crystal; space group; system; theory; remark; result
silicon; -; Cr at an interstitial site, charge +1, spin 5/2, about Td symmetry, nucleus: Si with 4 Si at 2.35 to 2.36 Å, 4.53 Å from the atom with the most spin, mean of 12 alike; r²SCAN on HSE06 geometries; -; net unpaired spin inside the atomic Voronoi polyhedron 0.008 electrons
4H-SiC; P63mc; interstitial O next to interstitial O, 4H polytype, charge +1, spin 1/2, about Cs symmetry, nucleus: C with 4 Si at 1.86 to 1.93 Å, 2.93 Å from the atom with the most spin; r²SCAN on HSE06 geometries; this charge is never the stable one; net unpaired spin inside the atomic Voronoi polyhedron 0.023 electrons
alpha-quartz SiO2; P3221; Pb on Si's site, charge +1, spin 1/2, about C1 symmetry, nucleus: Si with 4 O at 1.60 to 1.64 Å, 3.35 Å from the atom with the most spin; hybrid DFT (HSE06); HSE06, which gave the structure, may spread the hole too far; "net unpaired spin inside the atomic Voronoi polyhedron -0.001 electrons; p-projected spin magnetization within the atom's PAW sphere -0.001 electrons"
monoclinic HfO2; P21/c; interstitial Ni, charge -1, spin 1/2, about C1 symmetry, nucleus: Ni with 3 O at 1.94 to 2.14 Å and 5 Hf at 2.56 to 2.71 Å, part of the defect and with the most spin; hybrid DFT (HSE06); this charge is never the stable one; "net unpaired spin inside the atomic Voronoi polyhedron 0.663 electrons; l = 0 projected spin population in the atom's PAW sphere 0.020 electrons; p-projected spin magnetization within the atom's PAW sphere 0.008 electrons; d contribution to the site's PAW-sphere spin magnetisation 0.623 electrons"
rutile SnO2; P42/mnm; Si on Sn's site, charge +1, spin 1/2, about C2v symmetry, nucleus: Sn with 6 O at 2.05 to 2.12 Å, 3.64 Å from the atom with the most spin, mean of 2 alike; r²SCAN on HSE06 geometries; -; net unpaired spin inside the atomic Voronoi polyhedron -0.001 electrons
β-silicon nitride; -; pair made of a N-site vacancy and C on the N site, charge +1, spin 1/2, on the N site with 3 Si at a mean 1.74 Å and the N site with 3 Si at a mean 1.74 Å, about C1 symmetry, nucleus: Si with 4 N at 1.72 to 1.75 Å, 4.47 Å from the atom with the most spin; hybrid DFT (HSE06); this charge is never the stable one; "net unpaired spin inside the atomic Voronoi polyhedron 0.003 electrons; l = 0 projected spin population in the atom's PAW sphere 0.001 electrons; p-projected spin magnetization within the atom's PAW sphere 0.002 electrons"
wurtzite AlN; P63mc; P on Al's site, charge -3, spin 1/2, about C1 symmetry, nucleus: P with 1 N at 1.81 Å and 3 Al at 2.43 to 2.55 Å, part of the defect and with the most spin; DD-PBE0 on HSE06 geometries; this charge is never the stable one; net unpaired spin inside the atomic Voronoi polyhedron 0.518 electrons
zinc-blende SiGe; F4̄3m, #216; Ge-site vacancy, an ordered alloy, charge -1, spin 1/2, about Cs symmetry, nucleus: Ge with 4 Si at 2.40 to 2.47 Å, 5.62 Å from the atom with the most spin; DD-PBE0 on HSE06 geometries; "a lower, rearranged state exists; the state is in doubt; the ground state is unsure"; net unpaired spin inside the atomic Voronoi polyhedron 0.053 electrons
indium phosphide; -; pair made of a P-site vacancy and an In-site vacancy, charge +1, spin 1/2, about Cs symmetry, nucleus: In with 4 P at 2.53 to 2.58 Å, 2.55 Å from the atom with the most spin, mean of 2 alike; r²SCAN on HSE06 geometries; -; net unpaired spin inside the atomic Voronoi polyhedron 0.004 electrons